DFT results

Formula  System  Functional  Remark  log10 of the elementary-step rate constant in s⁻¹ from the adsorbed state at T = 25 °C  log10 of the elementary-step rate constant in s⁻¹ from the adsorbed state at T = 250 °C  log10 of the elementary-step rate constant in s⁻¹ from the adsorbed state at T = 600 °C
α-cristobalite SiO2(101) with 4.9 Si-CH3 per nm²  etch step (*O)3Si(CH3) + HF(g) + HF(g) → (*O)3SiF + CH4(g) + HF(g) (HF replacing CH3, with a second HF as the proton's relay), 1.63 nm² cell  transition-state theory on RPBE//r²SCAN+rVV10  r2SCAN+rVV10 missed its lab check on barriers  -27.2  -10.7  -1.9